First-principles data

Task: estimate the r2SCAN with spin–orbit coupling result for AsILi6O5 (#216).
Answer: valence spin splitting 28 meV and conduction spin splitting 0.00 meV

Q: What does r2SCAN with spin–orbit coupling give for N4RbTcTh (#11)?
A: The valence spin splitting is 0.00 meV, the valence spin splitting coefficient α is 0.00 eV Å, the conduction spin splitting is 0.00 meV and the conduction spin splitting coefficient α is 0.00 eV Å.

Q: What does r2SCAN with spin–orbit coupling give for K3O4P (#62)?
A: The valence spin splitting is 0.00 meV, the valence spin splitting coefficient α is 0.00 eV Å, the conduction spin splitting is 0.00 meV and the conduction spin splitting coefficient α is 0.00 eV Å.

Task: estimate the r2SCAN with spin–orbit coupling result for ordered Mg0.25Hg0.75Te (#215).
Answer: valence spin splitting 4 meV and conduction spin splitting 0.00 meV

Q: What does r2SCAN with spin–orbit coupling give for BaCaMgBr6 (P-31c)?
A: The valence spin splitting is 0.00 meV, the valence spin splitting coefficient α is 0.00 eV Å, the conduction spin splitting is 0.00 meV and the conduction spin splitting coefficient α is 0.00 eV Å.

Task: estimate the r2SCAN with spin–orbit coupling result for ordered Ba1.5Ca0.5PN3 (#164).
Answer: valence spin splitting 0.00 meV, valence spin splitting coefficient α 0.00 eV Å, conduction spin splitting 0.00 meV and conduction spin splitting coefficient α 0.00 eV Å

Q: What does r2SCAN with spin–orbit coupling give for C14H18Cl4 (#14)?
A: The valence spin splitting is 0.00 meV, the valence spin splitting coefficient α is 0.00 eV Å, the conduction spin splitting is 0.00 meV and the conduction spin splitting coefficient α is 0.00 eV Å.

Task: estimate the r2SCAN with spin–orbit coupling result for BaCa2F6 (#12).
Answer: valence spin splitting 0.00 meV, valence spin splitting coefficient α 0.00 eV Å, conduction spin splitting 0.00 meV and conduction spin splitting coefficient α 0.00 eV Å

Task: estimate the r2SCAN with spin–orbit coupling result for CaHfO3 (#148).
Answer: valence spin splitting 0.00 meV, valence spin splitting coefficient α 0.00 eV Å, conduction spin splitting 0.00 meV and conduction spin splitting coefficient α 0.00 eV Å

Task: estimate the r2SCAN with spin–orbit coupling result for B2Ba2O5 (#14).
Answer: valence spin splitting 0.00 meV, valence spin splitting coefficient α 0.00 eV Å, conduction spin splitting 0.00 meV and conduction spin splitting coefficient α 0.00 eV Å

Task: estimate the r2SCAN with spin–orbit coupling result for C14H16F2N2O3 (#2).
Answer: valence spin splitting 0.00 meV, valence spin splitting coefficient α 0.00 eV Å, conduction spin splitting 0.00 meV and conduction spin splitting coefficient α 0.00 eV Å

Q: What does r2SCAN with spin–orbit coupling give for C16H13BrO (#2)?
A: The valence spin splitting is 0.00 meV, the valence spin splitting coefficient α is 0.00 eV Å, the conduction spin splitting is 0.00 meV and the conduction spin splitting coefficient α is 0.00 eV Å.

Task: estimate the r2SCAN with spin–orbit coupling result for La2O7Pb4 (#2).
Answer: valence spin splitting 0.00 meV, valence spin splitting coefficient α 0.00 eV Å, conduction spin splitting 0.00 meV and conduction spin splitting coefficient α 0.00 eV Å

Q: What does r2SCAN with spin–orbit coupling give for KNH2 (P21/m)?
A: The valence spin splitting is 0.00 meV, the valence spin splitting coefficient α is 0.00 eV Å, the conduction spin splitting is 0.00 meV and the conduction spin splitting coefficient α is 0.00 eV Å.

Task: estimate the r2SCAN with spin–orbit coupling result for NO6TeY (#64).
Answer: valence spin splitting 0.00 meV, valence spin splitting coefficient α 0.00 eV Å, conduction spin splitting 0.00 meV and conduction spin splitting coefficient α 0.00 eV Å

Task: estimate the r2SCAN with spin–orbit coupling result for C2H4N4O (#14).
Answer: valence spin splitting 0.00 meV, valence spin splitting coefficient α 0.00 eV Å, conduction spin splitting 0.00 meV and conduction spin splitting coefficient α 0.00 eV Å

Task: estimate the r2SCAN with spin–orbit coupling result for C4H8Cl2O (C2/c).
Answer: valence spin splitting 0.00 meV, valence spin splitting coefficient α 0.00 eV Å, conduction spin splitting 0.00 meV and conduction spin splitting coefficient α 0.00 eV Å

Task: estimate the r2SCAN with spin–orbit coupling result for CdHClF2 (P21/m).
Answer: valence spin splitting 0.00 meV, valence spin splitting coefficient α 0.00 eV Å, conduction spin splitting 0.00 meV and conduction spin splitting coefficient α 0.00 eV Å

Q: What does r2SCAN with spin–orbit coupling give for At6NaRb2Sc (#225)?
A: The valence spin splitting is 0.00 meV, the valence spin splitting coefficient α is 0.00 eV Å, the conduction spin splitting is 0.00 meV and the conduction spin splitting coefficient α is 0.00 eV Å.

Task: estimate the r2SCAN with spin–orbit coupling result for YZnInS3 (Cmcm).
Answer: valence spin splitting 0.00 meV, valence spin splitting coefficient α 0.00 eV Å, conduction spin splitting 0.00 meV and conduction spin splitting coefficient α 0.00 eV Å

Q: What does r2SCAN with spin–orbit coupling give for C6H24Cl6N3Sb (#2)?
A: The valence spin splitting is 0.00 meV, the valence spin splitting coefficient α is 0.00 eV Å, the conduction spin splitting is 0.00 meV and the conduction spin splitting coefficient α is 0.00 eV Å.

Q: What does r2SCAN with spin–orbit coupling give for monoclinic As2Te3?
A: The valence spin splitting is 0.00 meV, the valence spin splitting coefficient α is 0.00 eV Å, the conduction spin splitting is 0.00 meV and the conduction spin splitting coefficient α is 0.00 eV Å.

Q: What does r2SCAN with spin–orbit coupling give for Cl6GaKTh (#163)?
A: The valence spin splitting is 0.00 meV, the valence spin splitting coefficient α is 0.00 eV Å, the conduction spin splitting is 0.00 meV and the conduction spin splitting coefficient α is 0.00 eV Å.

Task: estimate the r2SCAN with spin–orbit coupling result for C8H5BrCl3N3 (P21/m).
Answer: valence spin splitting 0.00 meV, valence spin splitting coefficient α 0.00 eV Å, conduction spin splitting 0.00 meV and conduction spin splitting coefficient α 0.00 eV Å